Calculated properties

Calculations on Sr2CrRuO6 (I4/m, #87) with r²SCAN yield a calculated density of 6.02 g/cm³, an energy above the convex hull of competing phases of -50 meV per atom and a cohesion energy of 5.47 eV/atom.

With r²SCAN, we obtain for Fe5O6(OH)2 (Imm2) a calculated density of 4.56 g/cm³, an energy above the convex hull of competing phases of 73 meV per atom, a cohesion energy of 4.85 eV/atom and an electronic DOS g(EF) of 0.09 per eV per atom.

With r²SCAN, we obtain for Hf2CoNi (Fm-3m, #225) a calculated density of 12.44 g/cm³, a cohesion energy of 5.90 eV/atom and an electronic DOS g(EF) of 0.70 per eV per atom.

With r²SCAN, we obtain for C (Fd-3m, #227) a calculated density of 3.54 g/cm³ and a cohesion energy of 7.50 eV/atom. When it is measured, the density is 3.5 g/cm³ (diamond (bort)) and the cohesive energy is 170 kcal/mol (diamond, heat of vaporization).

Calculations on ScCrF5 (C2/c, #15) with r2SCAN+U+rVV10 yield a calculated density of 3.13 g/cm³ and an energy above the convex hull of competing phases of 39 meV per atom.

Calculations on V5SiB2 T2 phase with PBE yield a calculated density of 5.63 g/cm³, an energy above the convex hull of competing phases of -38 meV per atom, a cohesion energy of 6.20 eV/atom and an electronic DOS g(EF) of 0.47 per eV per atom.

With r²SCAN, we obtain for Ho2O3 (R-3c, #167) a calculated density of 8.81 g/cm³ and an energy above the convex hull of competing phases of 48 meV per atom. When Ho2O3 (cubic, Ia-3) is measured, the density is 8.36 g/cm³.

Calculations on CsLa2CuSe4 (R3m, #160) (ISPIN = 1) with r2SCAN+rVV10 yield a calculated density of 5.40 g/cm³ and a cohesion energy of 4.76 eV/atom.

With r²SCAN, we obtain for PbLa2S4 (I-42d, #122) a calculated density of 5.95 g/cm³, an energy above the convex hull of competing phases of 14 meV per atom and a cohesion energy of 5.19 eV/atom.

With r2SCAN+rVV10, we obtain for Eu(OH)2Cl (P21/m, #11) a calculated density of 5.14 g/cm³, an energy above the convex hull of competing phases of -47 meV per atom and a cohesion energy of 4.43 eV/atom.

With r2SCAN+rVV10, we obtain for Li6AlSb3 (Imm2, #44) a calculated density of 3.50 g/cm³ and a cohesion energy of 2.82 eV/atom.

Calculations on CsLa2BiO6 (F-43m, #216) with r²SCAN yield a calculated density of 6.94 g/cm³, an energy above the convex hull of competing phases of 289 meV per atom and a cohesion energy of 5.01 eV/atom.

With PBEsol, we obtain for RbAu (Pm-3m) a calculated density of 7.20 g/cm³ and an electronic DOS g(EF) of 0.01 per eV per atom. Measurements on it find a density of 6.78 g/cm³ (CsCl type).

Calculations on ScRuPtAl (F-43m, #216) with r²SCAN yield a calculated density of 10.13 g/cm³, a cohesion energy of 5.93 eV/atom and an electronic DOS g(EF) of 0.081 per eV per atom.

Calculations on MnCu3Ge2 (P4mm, #99) with r2SCAN+rVV10 yield a calculated density of 7.83 g/cm³, an energy above the convex hull of competing phases of 50 meV per atom, a cohesion energy of 4.01 eV/atom and an electronic DOS g(EF) of 0.33 per eV per atom.

With r2SCAN+rVV10, we obtain for Rb5K4I9 (P4/m, #83) a calculated density of 3.06 g/cm³ and a cohesion energy of 2.80 eV/atom.

With r²SCAN, we obtain for Cs3YF6 (R-3, #148) a calculated density of 3.83 g/cm³ and a cohesion energy of 4.69 eV/atom.

With r²SCAN, we obtain for CoBeB (Cmcm, #63) a calculated density of 5.64 g/cm³ and an electronic DOS g(EF) of 0.33 per eV per atom.

With r2SCAN+D4, we obtain for C2N2S (Cm, #8) a calculated density of 1.43 g/cm³ and an energy above the convex hull of competing phases of 668 meV per atom.

With r²SCAN, we obtain for BaAlBO4 (P3c1, #158) a calculated density of 4.46 g/cm³, an energy above the convex hull of competing phases of 28 meV per atom and a cohesion energy of 6.40 eV/atom.

Calculations on CaTa2O6 (Pmc21) with r²SCAN yield a calculated density of 7.12 g/cm³, an energy above the convex hull of competing phases of 28 meV per atom and a cohesion energy of 7.16 eV/atom.

With r2SCAN+rVV10, we obtain for Ba3AlS4Cl (Pnma, #62) a calculated density of 4.06 g/cm³, an energy above the convex hull of competing phases of -37 meV per atom and a cohesion energy of 5.01 eV/atom.

Calculations on Mn2SeI2 (I-4m2, #119) with r²SCAN yield a calculated density of 4.32 g/cm³, an energy above the convex hull of competing phases of 15 meV per atom and a cohesion energy of 3.16 eV/atom.

With r2SCAN+U, we obtain for NiCrVO6 (Cm, #8) a calculated density of 3.84 g/cm³ and an energy above the convex hull of competing phases of 70 meV per atom.

With r2SCAN+U, we obtain for CaTiGeO5 (C2/c, #15) a calculated density of 4.12 g/cm³ and an energy above the convex hull of competing phases of -20 meV per atom.

Calculations on HfCo3 (Pm-3m) with r²SCAN yield a calculated density of 11.61 g/cm³, a cohesion energy of 5.22 eV/atom and an electronic DOS g(EF) of 1.04 per eV per atom.

Calculations on Cu(AsF6)F (Imma, #74) with r2SCAN+rVV10 yield a calculated density of 3.85 g/cm³, an energy above the convex hull of competing phases of -38 meV per atom and a cohesion energy of 3.64 eV/atom.

With r²SCAN, we obtain for SrMn3O6 (P-31m) a calculated density of 4.55 g/cm³ and a cohesion energy of 5.11 eV/atom.

With r²SCAN, we obtain for Li5CuO2S (P4/mmm, #123) a calculated density of 2.42 g/cm³, an energy above the convex hull of competing phases of 64 meV per atom and a cohesion energy of 3.83 eV/atom.

Calculations on UNiSi (Pnma, #62) with r²SCAN yield a calculated density of 10.64 g/cm³, an energy above the convex hull of competing phases of 31 meV per atom, a cohesion energy of 5.48 eV/atom and an electronic DOS g(EF) of 0.67 per eV per atom.

With r²SCAN, we obtain for Cs3IrO2 (P42/mnm, #136) a calculated density of 5.88 g/cm³, an energy above the convex hull of competing phases of 27 meV per atom and a cohesion energy of 3.51 eV/atom.

Calculations on Ag2Bi6Te5S5 (Pm, #6) with PBE yield a calculated density of 6.57 g/cm³, an energy above the convex hull of competing phases of 34 meV per atom and a cohesion energy of 2.88 eV/atom.